{"compound": "clean TiN (100) facet", "system": "reaction [C3H3N2]* + Ru(tmm)(CO)3 → [C3H3N2]Ru(tmm)(CO)2* + CO (Ru(tmm)(CO)3 = tricarbonyl(trimethylenemethane)ruthenium) at a full inhibitor layer of imidazole (bound by imidazole → C3H3N2* + ½ H2; 3.9 per nm²), less one molecule per cell,, simulation cell cross-section 1.78 nm²", "method": "r²SCAN+rVV10", "remark": "an unconfirmed saddle", "Bader charge of the reacting N atom at the transition state [e]": -1.21, "Bader charge of the reacting Ru atom at the transition state [e]": 0.92, "Bader charge of the reacting C atom at the transition state [e]": 1.08}
{"compound": "a-Si₃N₄ slab terminated by NH₂ (4.3 nm⁻²) and NH (4.3 nm⁻²)", "system": "reaction N-H* + Ru(EtCp)2 → N-Ru(EtCp)* + EtCpH (Ru(EtCp)2 = bis(ethylcyclopentadienyl)ruthenium) at a full inhibitor layer of (3-aminopropyl)triethoxysilane (bound by APTES → SiC9H22NO3* + H*; 1.7 per nm²), less one molecule per cell,, simulation cell cross-section 1.16 nm²", "method": "r²SCAN+rVV10", "remark": "an unconfirmed saddle; one patch of a glass that a learned potential made; the slab has a lower form", "Bader charge of the reacting N atom at the transition state [e]": -1.63, "Bader charge of the reacting H atom at the transition state [e]": 0.29, "Bader charge of the reacting Ru atom at the transition state [e]": 0.81, "Bader charge of the reacting C atom at the transition state [e]": -0.16}
{"compound": "bare W(110)", "system": "reaction [C6H5N]H* + Hf(OiPr)4 → [C6H5N]Hf(OiPr)3* + iPrOH (Hf(OiPr)4 = tetraisopropoxohafnium) at a full inhibitor layer of aniline (bound by aniline → C6H6N* + ½ H2; 2.7 per nm²), 1.48 nm² cell", "method": "r²SCAN+rVV10", "remark": "an unconfirmed saddle", "Bader charge of the reacting N atom at the transition state [e]": -1.37, "Bader charge of the reacting H atom at the transition state [e]": 0.55, "Bader charge of the reacting Hf atom at the transition state [e]": 2.63, "Bader charge of the reacting O atom at the transition state [e]": -1.23}